Computed values

| crystal | case | theory | remark | result |
|---|---|---|---|---|
| C6H6 adlayer on the Mo/N-terminated β-Mo2N(001) surface | 1.08 nm² cell | rev-vdW-DF2 | at best metastable in rev-vdW-DF2 | work function (2.8 per nm²) 3.74 eV; mean Bader charge per adsorbate (2.8 per nm²) -0.83 e |
| gas-phase dissociative ionization e⁻ + GeH3(NHMe) → GeH3⁺ + NHMe + 2 e⁻ | - | r2SCAN-D4//ωB97X-D3(BJ) | not checked against measurements | thermochemical threshold energy at 0 K 11.14 eV |
| reaction Ru(cod)(CO)3(g) + 8 NH3(g) → Ru(s) + 8 HCN(g) + 3 CO(g) + 14 H2(g) | cod: 1,5-cyclooctadiene | rev-vdW-DF2 | this method missed its lab check, putting depositions too far uphill | electronic reaction energy 20.06 eV; reaction free energy with each gas at 1 bar (200 °C) 6.11 eV; reaction free energy with each gas at 1 bar (300 °C) 3.92 eV; reaction free energy with each gas at 1 bar (400 °C) 1.69 eV |
| gas-phase ion-pair formation e⁻ + CoCp(C2H4) → Co(C2H4)⁺ + Cp⁻ + e⁻ | - | B2GP-PLYP-D3(BJ)//ωB97X-D3(BJ) | not checked against measurements; spin-contaminated | thermochemical threshold energy at 0 K 7.77 eV |
| *CH3N(C)CH3 → *CH3N(C)CH2 + *H on the Al/Co-terminated CoAl(110) facet | - | rev-vdW-DF2 | - | C-H distance in the transition state (breaking bond) 1.44 Å; magnitude of the transition state's imaginary frequency (rigid slab) 963 cm-1; net Bader charge on the adsorbate in the transition state -0.70 e; zero-point correction to the forward barrier -0.18 eV |
| clean molybdenum (110) surface | reaction Ru(tmm)(CO)3 → Ru(tmm)(CO)2* + CO* (Ru(tmm)(CO)3 = tricarbonyl(trimethylenemethane)ruthenium) at a full inhibitor layer of butanethiol (bound by BuSH → C4H9S* + ½ H2; 5.9 per nm²), 1.54 nm² cell | rev-vdW-DF2//r2SCAN+rVV10 | not checked against measurements; from a constrained structure, not a true saddle; the inhibitors move aside, over an unknown barrier | transition-state energy (relative to the separated reactants) 3.32 eV; activation barrier (from the adsorbed state) 3.62 eV; shift of the transition-state energy by the inhibitor (inhibited less uninhibited surface, each at its best site) 8.07 eV |
| interstitial F in amorphous In-Ga-Zn-O with an In:Ga:Zn atomic ratio of 10:1:1 | at a site where it rests at charge -1 as a fluoride ion, with F bonded to In at 2.07 Å, In at 2.21 Å, Fermi level at the conduction band minimum, against ½F2 | DD-PBE0 | a learned potential made the glass; not checked against measurements; one site in one model | formation energy (charge -1) -3.31 eV |
| a single Ir adatom on α-cristobalite SiO2(101) with 4.9 Si-CH3 per nm² | unreacted with the surface | rev-vdW-DF2 | the same calculation in r2SCAN+rVV10 missed its lab check; rests on an intact structure that is metastable against reacting with the surface | binding energy against the free atom (positive if bound) 0.46 eV |
| the reaction Al(CH3CH(CH2)CH3)3F* → Al(CH3CH(CH2)CH3)3* + F* on Al-terminated RuAl(100) | - | RPBE//rev-vdW-DF2 | this method puts whole depositions too far uphill | reaction energy (each species adsorbed separately) 0.67 eV |
| an isolated pair of neutral Si and Ba atoms | lowest electronic state found, relative to the separate atoms | scalar-relativistic PBE0 | not checked against measurements | interaction energy (0.6 Å apart) 836.9 eV; interaction energy (0.7 Å apart) 507.1 eV; interaction energy (0.8 Å apart) 320.7 eV; interaction energy (0.9 Å apart) 214.9 eV; interaction energy (1 Å apart) 150.3 eV; interaction energy (1.1 Å apart) 106.6 eV |
| a-InGaZnO4 | O atom (bonded to 1 Ga and 2 Zn; 1.71 Å from the defect) at interstitial H (charge -1; as a hydroxyl; nearest metals Ga at 2.4 Å, Ga at 2.4 Å, Zn at 2.6 Å, Zn at 3.1 Å and Zn at 3.1 Å) | r2SCAN | such values missed their lab check; a learned potential made the glass; metals trap two of the electrons, and in HSE06 such forms are almost never as stable as charge +1; includes a lasting rearrangement of the glass | quadrupole coupling C_Q of ¹⁷O 3.19 MHz; field-gradient asymmetry η 0.20 |
| the gas-phase addition MoOCl4 + SiH4 → MoH(SiH3O)Cl4 | - | PW6B95-D3(BJ)//ωB97X-D3(BJ) | not checked against measurements; a species has a lower, rearranged form | reaction enthalpy at 298 K -0.5 kJ/mol |
| initially clean Al(110) after adsorption of 17.8 O atoms per nm² | 0.90 nm² cell | r2SCAN+rVV10 | a rebuilt layer, which a real surface needn't reach; this method missed its lab check on level shifts | work function 4.21 eV; change in work function from the unmodified surface 0.03 eV |
| a-Al2O3 with F coverage of 7.2 nm⁻² | surface Al atom (bonded to F and 3 O, and to O of the adsorbate; 1.5 Å below the adsorbate-free surface's top heavy atom) beside intact adsorbed acetylacetone (enol), coverage 0.90 per nm² | HSE06 ΔSCF on r2SCAN+rVV10 geometries | its lab check passed, but had no case like this; one small patch, and a learned potential made the glass; the surface is metastable, as it has a lower form | core-level Al 2p3/2 binding-energy shift (relative to the substrate's own line) 0.51 eV |
| transition state for the abstraction channel leading to GeCl3 + SiCl4 in the gas-phase reaction of GeCl4 with SiCl3 | doublet path | ωB97X-D3(BJ) | - | Ge-Cl distance (breaking bond) 2.27 Å; Ge-Cl Mayer bond order (breaking bond) 0.74; Si-Cl distance (forming bond) 2.47 Å; Si-Cl Mayer bond order (forming bond) 0.49 |
| interstitial B at the coincidence interface of C54 TiSi2(001) with bcc Ta(110) | one solute atom per 1.18 nm², matched at 6:15 surface cells, rotated by 10.7°, Ta strained by 1.6% and 0.2%, with a the shortest axis and c the longest | r2SCAN | not checked against measurements; an idealized interface, with no sites tried inside the Ta | segregation energy from an interstitial site in bulk TiSi2 (negative if bound) (most stable site) -1.01 eV |